{"formula": "TaW", "sg": "Cmmm", "case": "-2.4% biaxial strain in the (100) plane", "xc": "r²SCAN", "density of states within about 0.2 eV of the Fermi level [states/eV per atom]": 0.637, "mean Fermi velocity [10⁵ m/s]": 7.129}
{"formula": "Ba3Al2Si2", "sg": "Immm", "xc": "WC", "density of states within about 0.2 eV of the Fermi level [states/eV per atom]": 0.500}
{"formula": "Sn2ZnTe3", "sg": "P-3m1", "xc": "optB86b-vdW", "remark": "doubtful", "density of states within about 0.2 eV of the Fermi level [states/eV per atom]": 0.220}
{"formula": "calcite-type TiBO3", "sg": "R-3c", "xc": "GGA-PBEsol", "density of states within about 0.2 eV of the Fermi level [states/eV per atom]": 0.633, "spin polarisation near the Fermi level [%]": 99.99, "largest spin moment on one atom [μB]": 0.805}
{"formula": "ordered Li3Cd0.5Zn0.5", "sg": "R-3m", "xc": "GGA-PBEsol", "density of states within about 0.2 eV of the Fermi level [states/eV per atom]": 0.449, "elastic constant C11 [GPa]": 53.82, "elastic constant C12 [GPa]": 22.79, "elastic constant C13 [GPa]": 14.77, "elastic constant C33 [GPa]": 65.29, "elastic constant C44 [GPa]": 6.06}
{"formula": "B2 NbRu", "sg": "Pm-3m", "xc": "PW91", "density of states within about 0.2 eV of the Fermi level [states/eV per atom]": 1.458, "mean Fermi velocity [10⁵ m/s]": 3.428}
{"formula": "SrWO2Se", "sg": "P4/mmm", "xc": "LDA", "density of states within about 0.2 eV of the Fermi level [states/eV per atom]": 0.548}
{"formula": "AlAsSe2Te2", "sg": "P-6m2", "xc": "GGA-PBE", "remark": "doubtful", "density of states within about 0.2 eV of the Fermi level [states/eV per atom]": 0.594}